Task: estimate the r²SCAN+rVV10 result for O6 Se2 Te1 in Pa-3, #205.
Answer: energy of formation -0.8 eV/atom

Q: What does r2SCAN meta-GGA give for Cu5 Pd4 in I4/mmm, #139?
A: The energy of formation is -0.1 eV/atom.

Q: What does r2SCAN meta-GGA give for NiPdO3 in R-3?
A: The energy of formation is -0.8 eV/atom.

Task: estimate the DFT (PBEsol) result for Mo3 N4 Na1 in R3m, #160.
Answer: shear modulus 132 GPa and Young's modulus 333 GPa

Task: estimate the r²SCAN+rVV10 result for Cs3 F6 Sb1 in R3, #146.
Answer: energy of formation -2.8 eV/atom

Task: estimate the r2SCAN meta-GGA result for Ga4 K3 Na1 O8 in Pca21, #29.
Answer: net moment 0.0 μB/atom

Q: What does r2SCAN meta-GGA give for the (130) Ge1 Nb3 surface in P42/n, #86?
A: The surface energy is 2.2 J/m2.

Task: estimate the G₀W₀@r²SCAN (with r²SCAN's spin-orbit coupling added) result for Cl20 F1 Ge1 Nb9 O9 in Cm, #8.
Answer: calculated least direct gap by G0W0 with spin-orbit coupling 2.42 eV and calculated excess of the least direct gap over the band gap by G0W0 with spin-orbit coupling 0.01 eV

Task: estimate the r²SCAN+rVV10 result for the (11-20) Pb1 Po1 Sn2 Te2 surface in P3m1, #156.
Answer: surface energy 0.4 J/m2

Q: What does r²SCAN+rVV10 give for AlSiCN in P3m1 (temperature: 300, grain: 2)?
A: The lattice thermal conductivity in its best direction at 300 K by the Boltzmann equation in r2SCAN is 329.01 W/(m K), the mean lattice thermal conductivity with one isotope of each element at 300 K by the Boltzmann equation in r2SCAN is 304.51 W/(m K), the share of the heat-carrying phonons' scattering that is by four-phonon collisions at 300 K by the Boltzmann equation in r2SCAN is 1.6 %, the free path beyond which half of the heat is carried at 300 K by the Boltzmann equation in r2SCAN is 418.2 nm, the lattice thermal conductivity along a at 300 K by the Boltzmann equation in r2SCAN is 329.01 W/(m K) and the lattice thermal conductivity along b at 300 K by the Boltzmann equation in r2SCAN is 329.01 W/(m K).

Q: What does r²SCAN+rVV10 give for Al2 C1 O1 in I-42d, #122?
A: The net moment is 0.0 μB/atom.

Task: estimate the r2SCAN meta-GGA result for Ba4 Fe2 H15 K1 Li2 in P-3m1, #164 (temperature: 300).
Answer: lattice thermal conductivity in its best direction at 300 K by the Boltzmann equation in r2SCAN 4.89 W/(m K), mean lattice thermal conductivity with one isotope of each element at 300 K by the Boltzmann equation in r2SCAN 4.27 W/(m K), share of the heat-carrying phonons' scattering that is by four-phonon collisions at 300 K by the Boltzmann equation in r2SCAN 5.5 %, free path beyond which half of the heat is carried at 300 K by the Boltzmann equation in r2SCAN 41.2 nm, lattice thermal conductivity along a at 300 K by the Boltzmann equation in r2SCAN 4.89 W/(m K) and lattice thermal conductivity along b at 300 K by the Boltzmann equation in r2SCAN 4.89 W/(m K)

Task: estimate the r2SCAN meta-GGA result for the (10-14) C3 Si2 Ti1 surface in R3m, #160 (remark: may be polar).
Answer: surface energy 2.3 J/m2

Task: estimate the r2SCAN meta-GGA result for Sr2AuSb in Fm-3m.
Answer: net moment 0.0 μB/atom

Task: estimate the HSE06 hybrid DFT result for Ga12 N14 O2 Zn5 in Pnnm, #58.
Answer: calculated band gap 2.2 eV

Q: What does HSE06+D3 give for B1 H2 N1 O1 in P21/m, #11?
A: The volume is 9 Å³/atom.